Simulation summary

Formula & Symmetry & Case & Method & Electron affinity χ [eV] \\
\hline
Sc2YN3 (100) & No. 11 & t_film = 11.3 Å & mTASK & 0.5 \\